Task: estimate the r2SCAN meta-GGA result for SnAgTlF6 [P312, No. 149].
Answer: stiffness coefficient c11 47.2 GPa, stiffness coefficient c12 41.7 GPa, stiffness coefficient c13 19.1 GPa, stiffness coefficient c33 18.7 GPa, stiffness coefficient c44 10.4 GPa and stiffness coefficient c15 -3.3 GPa

Task: estimate the r2SCAN meta-GGA result for SrAgSe2O6 [C2/c, No. 15].
Answer: stiffness coefficient c46 8.9 GPa

Q: What does r2SCAN meta-GGA give for Pd2DyGe [Pnma, No. 62]?
A: The stiffness coefficient c11 is 176 GPa, the stiffness coefficient c12 is 105 GPa, the stiffness coefficient c13 is 104 GPa, the stiffness coefficient c22 is 218 GPa, the stiffness coefficient c23 is 92.8 GPa and the stiffness coefficient c33 is 172 GPa.

Q: What does r2SCAN meta-GGA give for Zn3Rh4Ge [P4/mmm, No. 123]?
A: The stiffness coefficient c11 is 339 GPa, the stiffness coefficient c12 is 125 GPa, the stiffness coefficient c13 is 155 GPa, the stiffness coefficient c33 is 299 GPa, the stiffness coefficient c44 is 103 GPa and the stiffness coefficient c66 is 73.2 GPa.

Q: What does r2SCAN meta-GGA give for Rh2Ge3 [C2/m, No. 12]?
A: The stiffness coefficient c11 is 265 GPa, the stiffness coefficient c12 is 120 GPa, the stiffness coefficient c13 is 95.0 GPa, the stiffness coefficient c22 is 142 GPa, the stiffness coefficient c23 is 116 GPa and the stiffness coefficient c33 is 249 GPa.

Task: estimate the r²SCAN+rVV10 result for C8H6Br2Cu2N4 [P21/c, No. 14].
Answer: stiffness coefficient c11 23.5 GPa, stiffness coefficient c12 20.2 GPa, stiffness coefficient c13 19.8 GPa, stiffness coefficient c22 21.9 GPa, stiffness coefficient c23 17.2 GPa and stiffness coefficient c33 29.9 GPa

Q: What does r²SCAN+rVV10 give for La5SnTe4 [I4/m]?
A: The stiffness coefficient c11 is 127 GPa, the stiffness coefficient c12 is 31.5 GPa, the stiffness coefficient c13 is 13.2 GPa, the stiffness coefficient c33 is 151 GPa, the stiffness coefficient c44 is 15.8 GPa and the stiffness coefficient c66 is 33.2 GPa.

Task: estimate the r²SCAN+rVV10 result for C11H15N3O3 [P21, No. 4].
Answer: stiffness coefficient c46 -1.8 GPa

Q: What does r2SCAN meta-GGA give for BaTaF7 [P21/m]?
A: The stiffness coefficient c46 is -7.9 GPa.

Task: estimate the r2SCAN meta-GGA result for type-d CuKF3.
Answer: stiffness coefficient c11 89.9 GPa, stiffness coefficient c12 35.3 GPa, stiffness coefficient c13 47.0 GPa, stiffness coefficient c33 152 GPa, stiffness coefficient c44 30.1 GPa and stiffness coefficient c66 35.3 GPa

Task: estimate the r²SCAN+U result for FeMn3Sr6O14 [Amm2, No. 38].
Answer: stiffness coefficient c11 283 GPa, stiffness coefficient c12 72.0 GPa, stiffness coefficient c13 84.9 GPa, stiffness coefficient c22 283 GPa, stiffness coefficient c23 84.9 GPa and stiffness coefficient c33 259 GPa

Task: estimate the r²SCAN+rVV10 result for Pb2CaO2Br2 [C2/m, No. 12].
Answer: stiffness coefficient c46 -2.0 GPa